Computed values

We ran r²SCAN on ordered SnCd3Te0.5S0.5Se3 (space group Amm2, no. 38) and found that its energy of formation is -0.6 eV/atom.
We ran r²SCAN+SOC on Mg2In9Ga (space group P4/mmm) (remark: doubtful: it includes the strain energy of another functional's geometry) and found that its energy of formation is 0.0 eV/atom.
When As3In5SnTe (space group P1, no. 1) is calculated with GGA-PBEsol, the energy of formation is -0.1 eV/atom.
When Al4In2P3Sb3 (space group P3m1, no. 156) is calculated with SCAN+rVV10, the energy of formation is -0.3 eV/atom.
We ran PET-OMat-S (machine-learned potential) on Ce3P4Rh4Y (space group C2, no. 5) and found that its energy of formation is -1.3 eV/atom.
When PbHg4Se5 (space group Imm2) is calculated with DFT-LDA (remark: doubtful: it includes the strain energy of another functional's geometry), the energy of formation is -0.2 eV/atom.
When Ru2Sn3Pb (space group Fmm2) is calculated with SevenNet-l3i5 (machine-learned potential), the energy of formation is -0.1 eV/atom.
We ran GGA-PBEsol on AgAuGe2La (space group I-4m2, no. 119) and found that its energy of formation is -0.6 eV/atom.
When α-LiMgN (space group F-43m, no. 216) is calculated with r²SCAN+rVV10 (remark: doubtful: it includes the strain energy of another functional's geometry), the energy of formation is -0.9 eV/atom.
We ran GGA-PBEsol on Ag2GeHgS2Se2 (space group Fmm2, no. 42) and found that its energy of formation is -0.2 eV/atom.
When Sc3Si2Zn4 (space group P-62m, no. 189) is calculated with WC, the energy of formation is -0.7 eV/atom.
We ran DFT-LDA on GeSiO4 (space group Cc) (remark: doubtful: it includes the strain energy of another functional's geometry) and found that its energy of formation is -2.4 eV/atom.
When CdMgS3Zn (space group P63mc, no. 186) is calculated with GGA-PBEsol, the energy of formation is -0.9 eV/atom.
We ran GGA-PBEsol on Al5Co2NiRu2 (space group Amm2, no. 38) and found that its energy of formation is -0.6 eV/atom.
We ran GGA-PBEsol on Ag2BeI4 (space group I-42m, no. 121) and found that its energy of formation is -0.5 eV/atom.
We ran SevenNet-0 (machine-learned potential) on AlFeMnMoV (space group R3m, no. 160) and found that its energy of formation is -0.2 eV/atom.
When Au6Bi3In2Sb (space group Pm, no. 6) is calculated with PET-OMat-S (machine-learned potential), the energy of formation is -0.1 eV/atom.
When PdCuSn (space group I4/mmm) is calculated with r²SCAN+SOC, the energy of formation is -0.2 eV/atom.
When Cu4MoNi3 (space group Pmm2, no. 25) is calculated with vdW-DF2, the energy of formation is 0.1 eV/atom.
When Ta5W (space group Cmmm, no. 65) is calculated with HSE (remark: doubtful: it includes the strain energy of another functional's geometry), the energy of formation is 0.0 eV/atom.
We ran r²SCAN on As2Ti6Zn (space group P-62m, no. 189) and found that its energy of formation is -0.7 eV/atom.
We ran PET-MAD-S 1.6 (machine-learned potential) on ordered HfTaTe1.5S0.5Se2 (space group Cm, no. 8) (remark: doubtful: it includes the strain energy of another functional's geometry) and found that its energy of formation is -1.0 eV/atom.
When ordered Ba3Al0.5In1.5O6 (space group Amm2, no. 38) is calculated with DFT-LDA (remark: doubtful: it includes the strain energy of another functional's geometry), the energy of formation is -2.7 eV/atom.
We ran PET-OMat-S (machine-learned potential) on Co2CuVZr2 (space group C2/m, no. 12) and found that its energy of formation is -0.2 eV/atom.
When Au2BaCa2 (space group I4/mmm, no. 139) is calculated with GGA-PBEsol, the energy of formation is -0.6 eV/atom.
When Cr2As (space group P4/nmm) is calculated with GGA-PBEsol (remark: doubtful), the energy of formation is -0.1 eV/atom.
We ran PET-OMAD-S (machine-learned potential) on In2SrY3 (space group Pmc21, no. 26) and found that its energy of formation is -0.4 eV/atom.
When La2YNi (space group P4mm) is calculated with HSE (remark: doubtful: it includes the strain energy of another functional's geometry), the energy of formation is -0.1 eV/atom.
When Al3GeSi2Sr3Zn6 (space group C2, no. 5) is calculated with vdW-DF2 (remark: doubtful: it includes the strain energy of another functional's geometry), the energy of formation is -0.3 eV/atom.
When Al3NiPtRh (space group I4/mmm, no. 139) is calculated with r²SCAN+rVV10, the energy of formation is -0.9 eV/atom.
When Al3IrNi2Y3 (space group P-62m, no. 189) is calculated with PET-OMat-S (machine-learned potential), the energy of formation is -0.7 eV/atom.
We ran GGA-PBEsol on ordered CdSi0.5Ge0.5P0.5As1.5 (space group P1, no. 1) and found that its energy of formation is -0.1 eV/atom.